Computed values

formula & space group & case & theory & remark & result \\
\hline
tetragonal NbVRh2In & I4mm & - & OFR2 & doubtful: the average over energy may be far from the value at the Fermi level itself, and can even change the other way & density of states within about 0.4 eV of the Fermi level 0.794 states/eV per atom \\
Pt7Zn2 & P-31m & - & HSE06 & - & bulk modulus 238 GPa \\
TaCu2Al & P4mm & (110) surface, 6.0 Å film & PBEsol & - & density of states within about 0.2 eV of the Fermi level 0.632 states/eV per atom \\
trigonal Mg3Cd3STe5 & P3m1 & V_Te^{0} defect (site 3 of 5), 48-atom supercell, elemental reference states & r2SCAN-L & doubtful: it includes the strain energy of another functional's geometry & formation energy 3.5 eV \\
rhombohedral HfSnS2 & R-3m & V_S^{0} defect, 36-atom supercell, elemental reference states & r²SCAN & doubtful: it includes the strain energy of another functional's geometry & formation energy 3.8 eV \\
hexagonal Hf2Co3Ge & P6_3/mmc & (10-10) surface, 4.3 Å slab & MACE-MPA-0 (machine-learned potential) & - & surface energy 2.3 J/m² \\
CoPSe & P213 & (001) surface, 8.3 Å film & HSE06 & - & calculated smallest direct gap 1.084 eV \\
Cd5S2Se3 & R3m & (11-20) surface, 4.2 Å film & HISS & - & electron affinity 3.5 eV \\
rhombohedral LaFeO3 (lanthanum orthoferrite) & R-3c & (11-20) surface, 5.4 Å slab & HSE06 & doubtful: it includes the strain energy of another functional's geometry & surface energy 0.8 J/m² \\
FeCo3Ni3 & R3m & - & optPBE-vdW & - & density of states within about 0.2 eV of the Fermi level 1.172 states/eV per atom; spin polarisation near the Fermi level -65.72 %; largest spin moment on one atom 2.297 μB \\
orthorhombic CdZn2STe2 & C222 & Bi_Te defect, 12.5% Bi doping & HSE06 & - & calculated gap between filled and empty levels 0.000 eV \\
trigonal Zn3SSe2 & P31m & Fe_Zn defect (next to 4 Se), 1/18 substitution & PBEsol & - & net spin moment of the cell 4.001 μB; largest spin moment on one atom 3.186 μB \\